HSE06 on r2SCAN+rVV10 geometries gives a vertical stack of monolayer PtSe2 (top) and polar monolayer CuBiP2Se6 (bottom) (√3×√3 on 1×1 cells, rotated by 30°, the polar layer strained to fit, the polar layer's dipole away from PtSe2, which lies on its side without the Cu) (remark: not checked against measurements) a calculated VBM–CBM gap of 1.89 eV.
PBEsol gives anatase TiO2 with 2 Y for Ti and 1 O vacancy in 24 formula units (lowest arrangement found, stress-free, space group Pm) (remark: not checked against measurements) a calculated VBM–CBM gap of 2.17 eV.
HSE06 on r2SCAN+rVV10 geometries gives ZrO2 in the polar orthorhombic (Pca2₁) phase with anion-site N (3.12%) and compensating vacancies on 1.56% of the O sites (clamped to the polar phase's (111) plane at +2% biaxial strain, in its own lowest orientation, Zr32O61N2 cell) (remark: not checked against measurements) a calculated VBM–CBM gap (counting any defect levels) of 4.58 eV.
HSE06 on r2SCAN+rVV10 geometries gives a bilayer of GaSe-type GaInS2 (S-Ga-In-S from the bottom) on GaSe in AbbA CbbC stacking (sites lettered from the bottom, anions in capitals, strained to a common lattice) (remark: not checked against measurements) a calculated VBM–CBM gap of 2.24 eV.
r²SCAN predicts that zinc-blende Zn0.67Mg0.33O doped with 8.33% Li on the cation sublattice and compensated by 4.17% vacancies on the O sublattice (stress-free, one quasi-random Zn28Mg16Li4O46 cell) (remark: the same calculation in HSE06 missed its lab check) has a calculated VBM–CBM gap (counting any defect levels) of 1.84 eV.
HSE06 on r2SCAN+rVV10 geometries predicts that an AbC–BaaB-stacked antiparallel van der Waals heterobilayer of GaSe-type AlS on HfS2 (sites lettered from the bottom, anions in capitals, strained to a common lattice) (remark: not checked against measurements) has a calculated VBM–CBM gap of 1.65 eV.
r2SCAN+rVV10 predicts that layered hexagonal (held flat) AlN with Be on 16.7% of the cation sites and Si on 16.7% of the cation sites (stress-free, one quasi-random Al32Be8Si8N48 cell) (remark: the same calculation in HSE06 missed its lab check) has a calculated VBM–CBM gap (counting any defect levels) of 3.47 eV.
HSE06 on r2SCAN+rVV10 geometries gives wurtzite ZnO alloyed with Na and Al at 25% and 25% of the cation sites, respectively (stress-free, one quasi-random Zn24Na12Al12O48 cell, lowest unconstrained path found for polarization reversal in 48 formula units) a calculated VBM–CBM gap (at the transition state) of 2.41 eV.